half-Heusler TaRuSb(100) on cubic Si(100), coincidence cell 2 | r2SCAN+rVV10 with HSE06 band edges | valence band offset E_v(TaRuSb) − E_v(Si): -0.220 eV | conduction band offset E_c(TaRuSb) − E_c(Si): -0.0884 eV
Cu(001)/SiO2(0001) (quartz type) stack | r2SCAN+rVV10 (remark: this method failed a lab check: a work of adhesion's change between two substrates) | work of separation (WoS): 0.330 J/m^2 | work of adhesion (limited to the metal's work of cohesion): 0.329 J/m^2 | contact angle: 147 deg [measured: Cu on SiO2: work of adhesion 0.474 J/m² (1423 K, liquid metal, in high vacuum, sessile drop)]
Fm-3m Al(110) on Fm-3m ZrO2(110), fit 3 | r2SCAN+rVV10 with HSE06 band edges (remark: this method failed a lab check: a barrier's change between two metals on one substrate) | n-type Schottky barrier height: 0.451 eV | p-type Schottky barrier height: 4.54 eV [measured: Al on ZrO2: Schottky barrier for electrons 1.6 eV (film, internal photoemission)]
cubic VN(100) on a rhombohedral RbErS2(0001) substrate | r2SCAN+rVV10 with HSE06 band edges (remark: this method failed a lab check: a barrier's change between two metals on one substrate; 4f levels left out) | n-type Schottky barrier height: 2.86 eV | p-type Schottky barrier height: 0.299 eV
bcc Nb(110) on a cubic C(100) substrate, coincidence cell 3 | r2SCAN+rVV10 with HSE06 band edges (remark: this method failed a lab check: a barrier's change between two metals on one substrate) | n-type Schottky barrier height: 4.10 eV | p-type Schottky barrier height: 1.21 eV
orthorhombic Pt3Ge2(001)/hexagonal Li3P(10-10) | r2SCAN+rVV10 | shortest film–substrate distance: 2.30 Å | interfacial dipole energy: 2.21 eV
CaPt4Ga2 (I4/mmm) | DFT (r2SCAN) | E_f: -0.7 eV atom⁻¹
zinc-blende ZnSe (#216) | hybrid DFT (HSE06) | computed minimum direct band gap: 2.48 eV [measured: band gap 2.6 eV (0 K)]
GeI2 on In2Se3-oct | r2SCAN+rVV10 with HSE06 band edges | conduction band offset E_c(GeI2) − E_c(In2Se3-oct): 1.73 eV
cubic C4 Ta1 Ti3 (#221) | DFT (r2SCAN) | energy released on reaction with solid Cu: 0.00 eV per Cu atom | first-step mass gain due to Cu uptake: 0.0 %
orthorhombic Au2O3(110)/tetragonal BaWO4(001) | r2SCAN+rVV10 | work of interfacial separation: 0.630 J/m^2 | shortest film–substrate distance: 1.98 Å | interfacial dipole energy: 1.39 eV
Pnma Fe3C(010) on F-43m SiC(110), fit 2 | r2SCAN+rVV10 (remark: this method failed a lab check: work of separation) | work of interfacial separation: 4.13 J/m^2